Simulation summary

[HSE06] L12 AuCu3 in Pm-3m, In substituting for Cu, 16.7% In: average DOS within approximately ±0.4 eV of the Fermi level = 0.218 states/eV per atom
[r²SCAN] Ti3TaMn2 in P4/mmm, (101) facet, 11.3 Å thick: magnetic moment per atom = 0.24 μ_B/atom
[HISS] ScAu2Zn2Ga in P-3m1, (11-20) surface, 8.9 Å film: calculated band-gap energy = 0.00 eV
[r²SCAN] KTlAu2Te2 in P-3m1, (11-20) surface, 11.6 Å film: mean nearest-neighbour (NN) spacing = 2.882 Å, height difference between the highest and lowest nuclei in the film = 10.01 Å, minimum nearest-neighbour distance = 2.593 Å
[PBEsol] VMn3Te8, Ga_{Mn} center in a sheet, 1 out of 9 (remark: doubtful): total spin magnetic moment of the cell = 24.69 μB
[MACE-MPA-0 (machine-learned potential)] BaTaO3 in Pm-3m: GH = 72.08 GPa, E_VRH = 188.4 GPa, elastic stiffness c11 = 297.0 GPa, elastic stiffness c12 = 95.17 GPa, elastic stiffness c44 = 57.40 GPa, ν (Hill average) = 0.307
[rVV10] SnSbAs2 in R3m, Al_{Sn} center, 1 out of 7: average DOS within approximately ±0.4 eV of the Fermi level = 0.437 states/eV per atom
[HSE06] CsPO3 in Pnma: calculated largest gap near EF = 6.637 eV, calculated highest occupied to lowest unoccupied eigenvalue gap = 6.637 eV
[HLE17] SrAl4O7 in C2/c, Ni_{Al} center (site 1 of 2), 1 out of 8: total spin magnetic moment of the cell = 2.997 μB, maximum local spin moment = 1.841 μB
[HSE06] Nb5Ga2Sb in I4/mcm, Nb_{i}^0 center, 32-atom supercell, referenced to the pure elements (remark: doubtful: it includes the strain energy of another functional's geometry): formation energy E_f = 5.00 eV
[HSE06] ordered TaMoS1.5Se2.5 in P3m1, S_{Se}^0 center (site 1 of 5), 48-atom supercell: average DOS within approximately ±0.4 eV of the Fermi level = 0.305 states/eV per atom
[PBEsol+DMFT] Co2Cu3Al2 in R3m, (11-20) surface, 3.9 Å film: largest local d moment surviving at long times in the paramagnet = 1.655 μB, largest instantaneous d-shell magnetic moment = 1.867 μB, m*/m_band = 3.777
[r²SCAN+rVV10] CoCu in R-3m, Au substituting for Cu (next to 3 Co and 9 Cu), 25% Au: average DOS within approximately ±0.4 eV of the Fermi level = 0.597 states/eV per atom, spin polarisation in the vicinity of the Fermi level = -54.96 %, total spin magnetic moment of the cell = 7.426 μB, maximum local spin moment = 1.994 μB
[vdW-DF-cx] CoPt4, (10-11) film, about 7 Å thick ({733} on the underlying cubic axes): magnetic moment per atom = 0.54 μ_B/atom
[PBEsol] Ag3ZnIn3 in P63/mmc: average DOS within approximately ±0.4 eV of the Fermi level = 0.315 states/eV per atom
[PBEsol] AuAg in Imma: formation energy from the elements = -0.06 eV atom⁻¹ [experimental value: Ag0.5Au0.5 (alloy, Fm-3m): formation enthalpy = -0.0412 eV/atom (solid solution)]